With HSE06-D3(BJ) on r²SCAN+rVV10 geometries, we obtain for a bilayer of α-In2Se3 (fourfold side down) on α-In2Se3 (fourfold side up) midway between AcBbA BcCaB and AcBbA CaAbC stacking (under a vertical pressure of 0.5 GPa, sites lettered from the bottom, anions in capitals) (remark: not checked against measurements; a layer's own planes slip at some shifts, so it may keep its form only by symmetry; sensitive to the layer spacing, which this method didn't relax) an energy (enthalpy) relative to AcBbA BcCaB stacking of 35.99 meV per unit cell.